Simulation summary

DFT (r2SCAN) predicts that AcPd2 (I41/amd) has a ρ of 9.93 g/cc, an energy above the convex hull of competing phases of 50 meV per atom, a cohesive energy of 4.69 eV/atom and a total DOS at the Fermi energy of 0.53 per eV per atom.